First-principles data

ScCuBeP2 (P3m1) was studied in r2SCAN, where its real part ε1 of the complex permittivity for 633 nm light equals 11 and its absorptive part ε2 of the complex permittivity for 633 nm light equals 17.

Within r2SCAN, Remeika phase La3Rh4Sn13 is found to have an occupation n_5d per La atom of 2.2, a lanthanum 5d band centre (filled states only, Fermi level at zero) of -2.92 eV, an occupation n_4f per La atom of 0.2, a lanthanum 4f band centre (filled states only, Fermi level at zero) of -1.63 eV, an occupation n_4d per Rh atom of 8.4 and a rhodium 4d band centre (filled states only, Fermi level at zero) of -2.87 eV.

weberite-type Ag2NiCrF7 was studied in HSE06, where its computed band gap Eg equals 3.52 eV.

Ba4Bi3ScO12 (Im-3m) was studied in r2SCAN, where its dNN(Sc–O) equals 2.12 angstrom, its dNN(Bi–O) equals 2.14 angstrom and its dNN(Ba–O) equals 3.03 angstrom.

MnPtGe (P-6m2) was studied in r2SCAN, where its σ_abs/V for a small spherical nanoparticle in water at λ = 400–700 nm equals 14 μm²/μm³ and its σ_abs/V for a small spherical nanoparticle in water at λ = 700–1350 nm equals 6.8 μm²/μm³.

Within r2SCAN, Ba3In8Ga3 (C2/m) is found to have a mean Bader effective charge QB of Ba of 1.18 e, a mean Bader effective charge QB of In of -0.28 e and a mean Bader effective charge QB of Ga of -0.45 e.

Within r2SCAN+rVV10, In3Bi2 (C2/c) is found to have an occupation n_5s per In atom of 1.4, an indium 5s band centre (filled states only, Fermi level at zero) of -4.85 eV, an occupation n_5p per In atom of 1.7, an occupation n_6s per Bi atom of 1.7, a bismuth 6s band centre (filled states only, Fermi level at zero) of -10.72 eV and an occupation n_6p per Bi atom of 3.2.

Within r2SCAN, Sc4MgGa3 (R-3m) is found to have an imaginary part of the interband dielectric function at 3 eV of 11 and an imaginary part of the interband dielectric function at 5 eV of 8.3.